Simulation summary

At the PET-MAD-S 1.6 (machine-learned potential) level, Hf2WAg (P4/mmm) shows a formation enthalpy of -0.03 eV atom⁻¹.